Simulation summary

gallium monoarsenide, Sn–N defect pair (Sn<sub>Ga</sub>–N<sub>As</sub>), charge 0, spin 1/2, about C3v symmetry, nucleus: As with 3 Ga at 2.45 to 2.46 Å and 1 Sn at 2.67 Å, 4.31 Å from the atom with the most spin, mean of 3 alike
functional: HSE06
remark: the isotropic part lacks core polarization; in a test radical the isotropic part was over 25% off the all-electron value
⁷⁵As isotropic hyperfine coupling constant a<sub>iso</sub>: 138 MHz
b(⁷⁵As) (anisotropic hf term, A∥ = a + 2b): 25.9 MHz